Crystal	Case	Theory	Remark	Result
OH-terminated amorphous InGaZnO4 (6.9 OH nm⁻²)	O atom (in C4H11O3Si; bonded to C and Si) of the adsorbed product of the step O-Si(OEt)3* + H2O → O-Si(OH)(OEt)2* + EtOH (earlier: Si(OEt)4 binds at O-H and loses OEt as EtOH), adsorbed at a surface density of 0.86 × 10¹⁴ per cm²	HSE06 ΔSCF on r2SCAN+rVV10 geometries	its lab check passed, but had no case like this; one small patch, and a learned potential made the glass; the surface is metastable, as it has a lower form; the product may have lower forms	O 1s core ionization energy (relative to the vacuum level of the surface with no adsorbate, calibrated using one experimental peak) 536.44 eV; oxygen 1s core-electron binding energy shift (ΔCEBE) from the same level in the substrate 1.90 eV
a-InZnO (In:Zn = 1:2)	Zn atom (bonded to 4 O; 3.82 Å from the defect) at an O vacancy with one H 2.6 Å away (charge -1; as H on metal; the missing O was bonded to 2 In and 1 Zn; the metals nearest to the vacant site are Zn at 1.7 Å, In at 1.7 Å, In at 1.9 Å, In at 3.2 Å and Zn at 3.7 Å)	r²SCAN	such values missed their lab check; a learned potential made the glass; metals trap two of the electrons, and in HSE06 such forms are almost never as stable as charge +1	C_Q(⁶⁷Zn) -20.3 MHz; EFG tensor asymmetry 0.57
Mg-substituted polar orthorhombic HfO2 with Mg on 6.25% of cation sites and 3.12% of the O sites vacant to compensate it	-2% biaxially strained (111) film, disorder represented by a single Hf30Mg2O62 SQS, concerted polarization flip, polar and spacer layers exchanging roles	r2SCAN+rVV10	-	volume per cation site (TS) 32.73 Å^3; calculated VBM–CBM gap (at the transition state) 4.50 eV
bare Ag(111) substrate	ordered monolayer of the alkyne C10H18 (R-C≡CH → RCC* + ½ H2, R = octyl), molecules packed at 5.56 per nm², 2 to a cell	rev-vdW-DF2	this kind of calculation missed its lab check; such changes were mostly too negative	work function shift ΔΦ on coating -1.77 eV